Simulation summary

Crystal	Symmetry	Functional	Remark	Hole mass (harmonic mean over directions) [m_e]
KH2I	Pmmn	r2SCAN+D3(BJ)	doubtful	1.425